| Compound | System | Method | Remark | Free energy of adsorption with harmonic vibrational contributions at 200 °C and 10 Pa [eV] | Free energy of adsorption with harmonic vibrational contributions at 300 °C and 10 Pa [eV] | Free energy of adsorption with harmonic vibrational contributions at 400 °C and 10 Pa [eV] |
|---|---|---|---|---|---|---|
| H2O on Mo(110) | - | optB88-vdW//rev-vdW-DF2 | the same calculation in rev-vdW-DF2 missed its lab check on binding energies | 0.38 | 0.59 | 0.79 |
| AlH2(CH3) surface species on an Al3Ta(110) slab with aluminum termination | - | optB88-vdW//rev-vdW-DF2 | the same calculation in rev-vdW-DF2 missed its lab check on binding energies | -0.77 | -0.50 | -0.23 |
| Ru(CH2CHCH2)2(cod) adsorbed on Ru(0001) | cod: 1,5-cyclooctadiene | r2SCAN+rVV10//rev-vdW-DF2 | the same calculation in rev-vdW-DF2 missed its lab check on binding energies | -0.62 | -0.35 | -0.08 |
| adsorbed Al(CH3)2Cl on Al/Sc-terminated Al3Sc(111) | - | RPBE//rev-vdW-DF2 | the same calculation in rev-vdW-DF2 missed its lab check on binding energies; some starts fell apart, so it may be short-lived | 0.74 | 1.00 | 1.26 |
| CH3CH2NHCH3 on Rh(111) | - | rev-vdW-DF2 | this method missed its lab check on binding energies | -0.10 | 0.16 | 0.42 |
| SiH3OH surface species on a Mo3Si(110) slab with silicon termination | - | rev-vdW-DF2 | this method missed its lab check on binding energies | -0.26 | 0.01 | 0.28 |
| CH3CHO on Co(0001) | - | rev-vdW-DF2 | this method missed its lab check on binding energies | 0.37 | 0.64 | 0.91 |
| Al(CH3)2Cp adsorbed on Al-terminated RuAl(100) | - | rev-vdW-DF2 | this method missed its lab check on binding energies | -0.13 | 0.19 | 0.50 |
| adsorbed MoOCl on silicon-terminated MoSi2(10-11) (hexagonal polymorph) | - | optB88-vdW//rev-vdW-DF2 | the same calculation in rev-vdW-DF2 missed its lab check on binding energies | -3.89 | -3.58 | -3.28 |
| N2 adsorbed on the TiSi2 (131) facet terminated by silicon and titanium (C54 structure, a axis shortest, c axis longest) | - | rev-vdW-DF2 | this method missed its lab check on binding energies | 0.35 | 0.60 | 0.83 |
| NH3 on Ir(211) | - | rev-vdW-DF2 | this method missed its lab check on binding energies | -0.31 | -0.09 | 0.13 |
| C2H4 surface species on an Al3Ti(110) slab with aluminum termination | - | rev-vdW-DF2 | this method missed its lab check on binding energies | 0.73 | 0.99 | 1.24 |